Simulation summary

HSE06 hybrid DFT gives H<sub>i</sub> in huntite-type neodymium gallium borate (remark: 4f levels left out) a transition level above valence band (+1/-1) of 4.25 eV and a transition level below conduction band (+1/-1) of 2.39 eV. r²SCAN+rVV10 with HSE06 band edges gives O<sub>S</sub> in P<sub>2</sub>TeS<sub>6</sub> (space group R3, No. 146) (Wyckoff site 9b, x = -0.01, y = 0.31, z = 0.97, growth conditions minimizing the defect formation energy) (remark: further charges may be stable) a formation energy with Fermi level at valence band top (charge 0) of 0.65 eV. r2SCAN meta-GGA predicts that a random alloy of (La<sub>0.625</sub>Lu<sub>0.375</sub>)<sub>2</sub>O<sub>3</sub> (space group Ia-3, No. 206) has a mixing energy of 41.5 meV/atom, an interaction parameter of 0.442 eV per shared site, a density of 7.06 g/cm³ and a volume above Vegard's law of -0.2 %. r²SCAN with HSE06 band edges gives Mg<sub>i</sub> in Mg<sub>2</sub>HfO<sub>4</sub> (space group C2/m, No. 12) a zero phonon line (hole capture at charge +1) of 4.58 eV, a relaxation energy (hole capture at charge +1) of 1.00 eV, a mean phonon energy (hole capture at charge +1) of 70 meV, a lower bound on the Huang Rhys factor (hole capture at charge +1) of 14.4, a classical barrier to nonradiative capture (hole capture at charge +1) of 3.20 eV and an emission peak if radiative (hole capture at charge +1) of 3.58 eV. r²SCAN with HSE06 band edges predicts that interstitial H in TbHo3S6 (space group P21/m) (remark: 4f levels left out) has a transition level above valence band (+1/-1) of 1.53 eV and a transition level below conduction band (+1/-1) of 0.36 eV. PBE0 predicts that the Vac<sub>O</sub>-Ga<sub>Al</sub> complex in theta-aluminum(III) oxide has a binding energy (positive if they attract) (Ga_Al(0) + v_O(0) → Ga_Al–v_O(0)) of 1.28 eV and a binding energy (positive if they attract) (Ga_Al(0) + v_O(-1) → Ga_Al–v_O(-1)) of 1.47 eV. r²SCAN+rVV10 gives a Ba<sub>2</sub>P<sub>7</sub>Br(100) slab (space group P2<sub>1</sub>/m, No. 11) (outermost layer Br, subsurface Ba and 2 P) an outer atoms move out from slab middle (Br) of -0.20 Å. r²SCAN+rVV10 predicts that Bi and Te on each other's sites in pilsenite (Bi<sub>4</sub>Te<sub>3</sub>) (space group R-3m, No. 166) (charge: 0) has an energy to exchange two nearby atoms of 0.05 eV. r²SCAN+rVV10 with HSE06 band edges gives F<sub>Se</sub> in HgCd<sub>2</sub>SeS<sub>2</sub> (space group Cmc2<sub>1</sub>, No. 36) a transition level above valence band (+1/-1) of 1.26 eV and a transition level below conduction band (+1/-1) of 0.14 eV. r2SCAN meta-GGA predicts that an Y<sub>2</sub>MgZn<sub>4</sub>(100) slab (space group C2/m, No. 12) (outermost layer half a plane of Mg, subsurface Zn) has a tensile surface stress averaged over directions of 1.2 N/m. r²SCAN+rVV10 with HSE06 band edges predicts that In<sub>P</sub> in Ba<sub>3</sub>In<sub>2</sub>P<sub>4</sub> (space group C2/c, No. 15) (site (0.12, 0.33, 0.03), multiplicity 8, Wyckoff letter f) (remark: further charges may be stable) has a zero phonon line (electron capture at charge 0) of 1.03 eV, a relaxation energy (electron capture at charge 0) of 0.28 eV, a mean phonon energy (electron capture at charge 0) of 21 meV, a lower bound on the Huang Rhys factor (electron capture at charge 0) of 13.2, a classical barrier to nonradiative capture (electron capture at charge 0) of 0.51 eV and an emission peak if radiative (electron capture at charge 0) of 0.75 eV. r²SCAN with HSE06 band edges predicts that In<sub>Al</sub> in InAl<sub>3</sub>P<sub>4</sub> (space group P-43m, No. 215) (at the defect's most favorable μ limit) has a formation energy with Fermi level in mid gap of 0.03 eV. r²SCAN on a learned potential's paths predicts that Na migration by the interstitial mechanism in Na2Cu(NO3)4 (space group P21/c) (charge: 1, path: the easiest) has a migration barrier of 0.54 eV. r2SCAN meta-GGA gives an Er<sub>5</sub>Au<sub>2</sub>Bi(110) slab (space group I4/mcm, No. 140) (outermost layer half a plane of Er, subsurface Au) a work function of 3.48 eV. r²SCAN+rVV10 gives an AuAlSe<sub>2</sub>(101) slab (space group P4<sub>2</sub>/m, No. 84) (outermost layer Se, subsurface AlSe) a surface energy of 0.45 J/m². HSE06 hybrid DFT predicts that a C<sub>7</sub>H<sub>12</sub>Li<sub>2</sub>O<sub>11</sub>S(100) slab (space group P-1, No. 2) (outermost layer half a plane of H, subsurface half a plane of H<sub>4</sub>O<sub>4</sub>, H, HO, 2 C, half a plane of H and O, from the bulk band edges) has an ionization potential of 6.29 eV. r2SCAN meta-GGA gives a self-trapped hole in orthorhombic MgB<sub>12</sub>C<sub>2</sub> (remark: no self-trapped carrier was found) a trapping energy of 0.00 eV. r2SCAN meta-GGA predicts that a neutral Si vacancy in BaSnSi3O9 (space group P-6c2) (Si-rich) has a change of net moment of 0.0 μB. r²SCAN+rVV10 predicts that the (110) surface of BaPdS2 (space group Cmcm) (ending in Ba over S, from the bulk band edges) has an ionization potential of 3.46 eV. HSE06 hybrid DFT predicts that Si<sub>V</sub> in gallium orthovanadate (space group Cmcm, No. 63) has a transition level above valence band (+1/0) of 0.83 eV, a transition level below conduction band (+1/0) of 3.93 eV, a transition level above valence band (0/-1) of 1.29 eV and a transition level below conduction band (0/-1) of 3.48 eV. r2SCAN meta-GGA gives the H<sub>i</sub>-As<sub>Si</sub> complex in 4H-carborundum a metastable transition level above valence band (+2/+1) of 1.48 eV and a metastable transition level above valence band (+1/0) of 0.43 eV. r2SCAN meta-GGA predicts that neutral Vac<sub>Ge</sub> in Y<sub>2</sub>FeIr<sub>4</sub>Ge<sub>3</sub> (space group P-4m2, No. 115) (1b position, fractional coordinates (0.5, 0.5, 0), germanium-rich conditions) has a unrelaxed formation energy of 2.64 eV and a change of net moment of 0.0 μB. HSE06 hybrid DFT gives Sn diffusing interstitially in red copper oxide (space group Pn-3m, No. 224) (cuprite, q=+2) a migration barrier (in all three dimensions) of 0.46 eV. r2SCAN meta-GGA predicts that the (100) face of 1212-type Cu2PrBa2TlO7 (terminated by Tl0.5O (out of TlCu2O4) over Ba2PrO3 and, on the other side, terminated by Tl0.5Cu2O3 (out of TlCu2O4) over Ba2PrO3) has a mean tensile surface stress averaged over directions of 0.9 N/m.